Computed values

When 2-atom Bi nucleus on a Cu(111) substrate (putative global minimum, unreacted with the surface) is calculated with RPBE (remark: the same calculation in r2SCAN+rVV10 missed its lab check), the binding energy per atom relative to isolated adatoms (positive = bound) is 0.13 eV, the E_(N−1) + E1 − EN (adsorbed clusters and isolated adatom) is 0.26 eV and the binding energy per atom relative to free atoms (positive = bound) is 2.50 eV.

We ran r2SCAN+rVV10 on atomic H adsorbed on bare anatase TiO2(001) (0.78/nm² coverage) (remark: a self-trapped state could be lower; the gap nearly closes, so it's sensitive to the cell and method; the real surface's reconstruction is left out) and found that its shortest interfacial H-O bond, adsorbate H to substrate O is 0.97 Å.

We ran HSE06 ΔSCF on r2SCAN geometries on a Zn atom (neighbours O at 1.89, 1.91, 2.16 and 2.36 Å; H at 1.88 Å; nearest metal In at 3.17 Å; 1.86 Å from the defect) at an O vacancy holding one H (charge +1; as H on metal; the missing O was bonded to 1 In and 3 Zn; nearest metals Zn at 1.9 Å, In at 1.9 Å, Zn at 2.1 Å, Zn at 2.6 Å and Zn at 3.3 Å) in amorphous indium zinc oxide with an atomic In:Zn ratio of 1:1 (remark: not checked against measurements; a learned potential made the glass; without the cell's charged background, about 0.2 eV higher per unit of positive charge) and found that its Zn 2p XPS binding energy shift vs. the mean over Zn atoms in the defect-free film is 0.24 eV.

We ran PBEsol + dilute-defect thermodynamics on Ta2Si in I4/mcm (0.2 at.% excess Ta) (remark: the same calculation in r2SCAN missed its lab check on diffusion in compounds) and found that its c-axis effective activation energy for diffusion mediated by Si vacancies at 300 °C, E_f + Em is 1.93 eV, its c-axis effective activation energy for diffusion mediated by Ta vacancies at 300 °C, E_f + Em is 6.77 eV, its apparent c-axis diffusion activation energy at 300 °C, Ta antisite–vacancy complex mechanism, formation plus migration is 2.32 eV, its total effective activation energy along c for diffusion by vacancy pairs (divacancies) at 300 °C, formation plus migration is 4.88 eV, its effective diffusion activation energy, interstitial Si, c direction, 300 °C, including formation and migration contributions is 8.10 eV and its effective diffusion activation energy, interstitial Ta, c direction, 300 °C, including formation and migration contributions is 7.44 eV.

We ran RPBE on rescaled r2SCAN geometries on a free-standing 0.67 nm thick (110) film of Rh in Fm-3m (5 atomic layers, with 9.8 O atoms/nm² adsorbed in an ordered layer on the top face) (remark: functionals differ widely on its moments) and found that its maximum atomic magnetic moment is 0.00 μ_B.

When the reaction Si-O + NH3 → Si-NH2 + H-O of one molecule with one Si-O bond in amorphous SiO2 (at one 1.63 Å bond picked for a low transition state, with the attacked Si bonded to 4 O, and the leaving O to 2 Si at an angle of 143° to the bond, before the molecule comes) is calculated with r2SCAN+rVV10 (remark: a learned potential made the glass), the Bader charge on the attacked Si atom is 3.27 e and the atoms-in-molecules (AIM) net charge of the leaving oxygen is -1.62 e.

When MoH2Cp2 adsorbed on Mo(110) precovered with 11.4 NH per nm² (1.75 nm² cell) is calculated with rev-vdW-DF2 (remark: this method missed its lab check on clean surfaces; it may split as it lands; an adsorbed state may be short-lived; it binds differently on the clean surface), the change in E_ads with respect to the pristine surface (positive = less strongly bound) is 2.19 eV.

When a layer of adsorbed CH3CH(CH3)O on aluminum-terminated Al3Ti (110) (1.4 nm² surface supercell) is calculated with r2SCAN+rVV10//rev-vdW-DF2 (remark: not checked against measurements), the average formation energy per adsorbate at a coverage of 0.7 nm⁻², relative to gas-phase CH4, H2O and H2 is 0.76 eV, the average formation energy per adsorbate at a coverage of 1.4 nm⁻², relative to gas-phase CH4, H2O and H2 is 0.74 eV, the average formation energy per adsorbate at a coverage of 2.9 nm⁻², relative to gas-phase CH4, H2O and H2 is 0.77 eV, the average formation energy per adsorbate at a coverage of 3.6 nm⁻², relative to gas-phase CH4, H2O and H2 is 0.77 eV, the average formation energy per adsorbate at a coverage of 4.3 nm⁻², relative to gas-phase CH4, H2O and H2 is 0.83 eV and the average formation energy per adsorbate at a coverage of 5.0 nm⁻², relative to gas-phase CH4, H2O and H2 is 1.04 eV.

We ran PBE0-D3(BJ)/SMD//B3LYP-D4 on the Si-C bond-breaking step in wet etching of low-k OSG (modeled by the SiF3-CH3 cluster) by aqueous F⁻ (3 extra explicit H2O, [etchant] = 1 M, associative alternative to the lowest pathway found) (remark: this method missed its lab check; rough, as a constrained structure stands in for a saddle) and found that its free energy of activation ΔG_act (25 °C, max. rise from reactants or any prior minimum) is 126.8 kJ mol⁻¹.

We ran a collision-limit estimate on ωB97M-V//PBE0-D3(BJ) on the gas-phase reaction BCl2(Me-amd) → BCl2 + Me-amd (Me-amd: N,N'-dimethylacetamidinato) (remark: not checked against measurements) and found that its log10 of an upper bound on the high-pressure rate constant in s⁻¹ at 200 °C is -38.3, its log10 of an upper bound on the high-pressure rate constant in s⁻¹ at 300 °C is -28.2 and its log10 of an upper bound on the high-pressure rate constant in s⁻¹ at 400 °C is -21.0.

When Fe replacing In in bixbyite In2O3 in Ia-3 (most favourable atomic arrangement for each defect charge) is calculated with hybrid DFT (HSE06) (remark: not checked against measurements), the relaxation volume (charge state +2, electron reservoir at the VBM) is -8.7 Å^3 and the trace of the relaxation volume tensor for q = +2, EF at the CBM is 3.2 Å^3.

We ran hybrid DFT (HSE06) on a C interstitial adjacent to a C interstitial in cubic diamond (C) (most favourable atomic arrangement for each defect charge) and found that its minimum principal component of the elastic dipole tensor, charge state -1, Fermi level at the valence band maximum (positive for expansion) is 31.9 eV, its elastic dipole tensor, middle principal component, q = -1, EF at VBM, positive if the defect expands the lattice is 59.5 eV and its maximum principal elastic dipole, charge -1, EF − E_VBM = 0 (positive for expansion) is 90.8 eV.